Calculated properties

With DD-r²SCAN + one-dimensional multiphonon theory with HSE06 coupling, we obtain for a substitutional S impurity at the C site in 4H-carborundum (P6_3mc) (hexagonal C site, spin moment 1 μB in charge state +1 and 0 μB in charge state 0) (remark: from an extrapolated curve; near or past the s-wave limit, so it only shows fast capture; such values missed their lab check badly, and real capture can be far faster) an electron capture cross section by direct multiphonon emission at 300 K for the defect in charge state +1 of 2.2e-13 cm². With HISS + one-dimensional multiphonon theory with HSE06 coupling, we obtain for a native O interstitial in alpha-quartz silicon(IV) oxide (P3_221) (net spin moment: 0 μB for charge 0, 1 μB for charge -1) (remark: a lower electronic state was found; one vibration describes it poorly; from an extrapolated curve; other routes probably dominate; such values missed their lab check badly, and real capture can be far faster) an electron capture cross section by direct multiphonon emission at 300 K for the defect in charge state 0 of 9.7e-23 cm². With HISS + one-dimensional multiphonon theory with HSE06 coupling, we obtain for a F interstitial defect in baddeleyite (zirconium(IV) oxide) (net magnetization 1 μB (q = 0), 0 μB (q = -1), metastable geometry for q = -1) (remark: such values missed their lab check badly, and real capture can be far faster) an electron capture cross section by direct multiphonon emission at 300 K for the defect in charge state 0 of 4.1e-21 cm². With HISS + one-dimensional multiphonon theory with HSE06 coupling, we obtain for a substitutional Fe impurity at the Hf site in monoclinic hafnium(IV) oxide (net spin moment: 4 μB for charge 0, 5 μB for charge -1) (remark: the spin is unsure; the host also self-traps holes; near or past the s-wave limit, so it only shows fast capture; such values missed their lab check badly, and real capture can be far faster) a direct non-radiative multiphonon capture cross-section for holes at 300 K, defect initially in charge state -1 of 4.6e-14 cm². Calculations on a N interstitial defect in beta-gallium sesquioxide (C2/m) (net magnetization 1 μB (q = +2), 2 μB (q = +1), metastable geometry for q = +2) with r²SCAN + one-dimensional multiphonon theory with HSE06 coupling (remark: from an extrapolated curve; other routes probably dominate; depends on where the coupling is taken; such values missed their lab check badly, and real capture can be far faster) yield an electron capture cross section by direct multiphonon emission at 300 K for the defect in charge state +2 of 2.2e-16 cm². With HSE06 + one-dimensional multiphonon theory, we obtain for a complex of a C interstitial defect and substitutional Ga in diamond cubic elemental silicon (Fd-3m) (net magnetization 0 μB (q = +1), 1 μB (q = 0), metastable geometry for q = +1) (remark: one charge would lose its carrier to a band; such values missed their lab check badly, and real capture can be far faster) a direct non-radiative multiphonon capture cross-section for holes at 300 K, defect initially in charge state 0 of 2.9e-17 cm², a direct non-radiative multiphonon capture cross-section for holes at 150 K, defect initially in charge state 0 of 5.1e-18 cm², a direct non-radiative multiphonon capture cross-section for holes at 450 K, defect initially in charge state 0 of 4.6e-17 cm², a nonradiative hole capture coefficient at 300 K, direct multiphonon emission, for a centre initially in charge state 0 of 4.5e-10 cm³/s and a thermal activation energy of σp near 300 K, hole capture by the defect in charge state 0 of 0.04 eV. With r²SCAN + one-dimensional multiphonon theory with HSE06 coupling, we obtain for substitutional Ag in diamond-cubic germanium (net spin moment: 2 μB for charge -1, 1 μB for charge -2) (remark: the spin is unsure; the carrier changes its orbital on the way; other routes probably dominate; such values missed their lab check badly, and real capture can be far faster) an electron capture cross section by direct multiphonon emission at 300 K for the defect in charge state -1 of 8.4e-20 cm². With DD-r²SCAN + one-dimensional multiphonon theory with HSE06 coupling, we obtain for a complex of the N vacancy and a substitutional Li impurity at the Ga site in wurtzite gallium mononitride (P6_3mc) (net magnetization 1 μB (q = 0), 0 μB (q = -1), metastable geometry for q = -1) (remark: one charge is never the lowest (negative U); such values missed their lab check badly, and real capture can be far faster) an electron capture cross section by direct multiphonon emission at 300 K for the defect in charge state 0 of 1.3e-17 cm².